Simulation summary

We ran rev-vdW-DF2//r2SCAN+rVV10 on the reaction TaCl5 → TaCl4* + Cl* at a full inhibitor layer of aniline (bound by aniline → C6H6N* + ½ H2; 1.9 per nm²) on bare Ru(0001) slab (lateral cell area: 1.57 nm²) (remark: not checked against measurements; the inhibitors move aside, over an unknown barrier) and found that its energy of the adsorbed products relative to the separated reactants is -2.46 eV.
We ran optB88-vdW//rev-vdW-DF2 on MoOI₄(ads) → MoI₄(ads) + O(ads) on the Mo(321) surface (remark: this method puts whole depositions too far uphill) and found that its ΔE_rxn (species adsorbed separately) is -0.30 eV.